Computed values

In$_{2}$AlAs$_{3}$ (Cm, no. 8) was studied in DFT-PBEsol, where its avg. 1NN shell distance (As site) equals 2.980 angstrom.
BaAs$_{2}$ (C2/c, no. 15) was studied in DFT (r2SCAN), where its avg. 1NN shell distance (As site) equals 2.514 angstrom.
Within DFT (r2SCAN), GaAlB2As4 (Cm) is found to have an avg. 1NN shell distance (As site) of 2.137 angstrom.
ordered Ba$_{0.5}$Sr$_{1.5}$MgAs$_{2}$ (Cm, no. 8) was studied in DFT (r2SCAN), where its avg. 1NN shell distance (As site) equals 2.977 angstrom.
Ca3Cd2As4 (C2/m) was studied in DFT (r2SCAN), where its avg. 1NN shell distance (As site) equals 2.860 angstrom.
Within DFT (r2SCAN), Zr$_{2}$As$_{2}$O (C2/m, no. 12) is found to have an avg. 1NN shell distance (As site) of 2.737 angstrom.
Within DFT (r2SCAN), SrAs$_{3}$ (C2/m, no. 12) is found to have an avg. 1NN shell distance (As site) of 2.433 angstrom.